Simulation summary

When RhAsO (space group Pmn2$_1$, No. 31) (element: As) is calculated with GGA-PBE, the electric field gradient V$_{zz}$ at the As site is 20.55 10²¹ V/m², the field-gradient asymmetry (V$_{xx}$ − V$_{yy}$)/V$_{zz}$ at the As nucleus is 0.48, the C$_Q$(⁷⁵As) is 154.6 MHz and the ⁷⁵As nuclear quadrupole resonance (NQR) frequency is 80.2 MHz.